DFT results

Calculations on interstitial C in Ta3N5 (Cmcm) with DD-RSH-CAM (remark: a lower state may be missing; this method missed its lab check) yield a transition level above valence band (+4/+2) of 1.90 eV, a transition level below conduction band (+4/+2) of 0.40 eV, a transition level above valence band (+2/-2) of 1.96 eV and a transition level below conduction band (+2/-2) of 0.34 eV. With dielectric-dependent range-separated hybrid r2SCAN, we obtain for an adatom of Se on free-standing monolayer WSe2 (2H) under 2% biaxial compression (remark: such values missed their lab check) a transition level above valence band (0/-1) of 2.38 eV, a transition level below conduction band (0/-1) of 0.29 eV and a transition level relative to the vacuum level (0/-1) of -3.32 eV. Calculations on titanium at an interstitial site (Ti_{i}) in alpha-quartz GeO2 with hybrid DFT (HSE06) (remark: a lower state may be missing; less sure for a partly filled d or f shell; the host's gap may be too narrow; this method missed its lab check) yield a transition level above valence band (+4/+3) of 1.37 eV, a transition level below conduction band (+4/+3) of 4.48 eV, a transition level above valence band (+3/+2) of 2.05 eV, a transition level below conduction band (+3/+2) of 3.81 eV, a transition level above valence band (+2/+1) of 3.49 eV and a transition level below conduction band (+2/+1) of 2.36 eV. Calculations on boron substituting for aluminum (B_{Al}) in ScAl7N8 (#8) (an ordered alloy, on the 4b site with 4 N neighbours at a mean 1.89 Å) with r2SCAN with HSE06 band edges (remark: a charge may not be stable; the host's gap may be too narrow) yield a transition level above valence band (0/-1) of 5.28 eV and a transition level below conduction band (0/-1) of 0.06 eV. With hybrid DFT (HSE06), we obtain for arsenic substituting for oxygen (As_{O}) in rutile SnO2 (remark: a lower state may be missing; the host's gap may be too narrow; not checked against measurements) a transition level above valence band (+3/+1) of 2.44 eV, a transition level below conduction band (+3/+1) of 0.42 eV, a transition level above valence band (+1/0) of 2.67 eV and a transition level below conduction band (+1/0) of 0.19 eV. Calculations on arsenic substituting for nitrogen (As_{N}) in wurtzite GaN (net spin 1 μB at charge +1 and 0 μB at charge 0) with HISS (remark: this method missed its lab check) yield a transition level above valence band (+1/0) of 0.62 eV and a transition level below conduction band (+1/0) of 3.44 eV. When GaN (P63mc) is measured, the defect level above the valence band is 0.6 eV (for As, donor-like state, approximate value). With G0W0@r2SCAN + r2SCAN relaxation energies, we obtain for palladium at an interstitial site (Pd_{i}) in sinoite (Si2ON2) (remark: a lower state may be missing; less sure for a partly filled d or f shell; the host's gap may be too narrow; not converged with the cell's size; not checked against measurements) a transition level above valence band (+1/0) of 3.34 eV and a transition level above valence band (0/-2) of 5.90 eV. With dielectric-dependent range-separated hybrid r2SCAN, we obtain for Cl-site C in free-standing BiOCl single layer (remark: the same atoms are lower as another defect; one charge is never the lowest in HSE06 (negative U); such values missed their lab check) a transition level above valence band (+2/+1) of 3.61 eV, a transition level below conduction band (+2/+1) of 1.32 eV, a transition level relative to the vacuum level (+2/+1) of -5.20 eV, a transition level above valence band (+1/0) of 3.98 eV, a transition level below conduction band (+1/0) of 0.95 eV and a transition level relative to the vacuum level (+1/0) of -4.83 eV. With hybrid DFT (HSE06), we obtain for a calcium–fluorine divacancy (V_{Ca}–V_{F}) in CaF2 (#225) (in its lowest form at each charge) (remark: not checked against measurements) a transition level above valence band (-1/-2) of 8.90 eV. With PBEsol on r2SCAN geometries, we obtain for an extra Ru atom in amorphous Zn2SiO4 (mean over cells' lowest sites) (remark: not checked against measurements; a learned potential made the glass; charge or spin leaves the guest in some cells; inside a band) a transition level above valence band (0/-1) of 2.72 eV. With DD-r2SCAN, we obtain for F on C's site next to a vacancy of Si in 4H-SiC (P63mc) (in its lowest form at each charge) (remark: not checked against measurements) a transition level above valence band (0/-1) of 2.26 eV, a pressure coefficient of the transition level's height above the valence band (0/-1) of 5 meV/GPa and a pressure coefficient of the transition level's depth below the conduction band (0/-1) of -2 meV/GPa. Calculations on bismuth substituting for gallium (Bi_{Ga}) in ZnInGaO4 (#160) with G0W0@r2SCAN + r2SCAN relaxation energies (remark: spin-orbit coupling matters here, and is left out; the host's gap may be too narrow; not converged with the cell's size; not checked against measurements) yield a transition level above valence band (+2/+1) of 1.28 eV and a transition level above valence band (+1/0) of 1.78 eV.